DFT results

## NaSmSe₂ (sodium samarium selenide) (R3̄m)
hybrid DFT (HSE06) results
remark: 4f levels left out
calculated least direct gap: 3.44 eV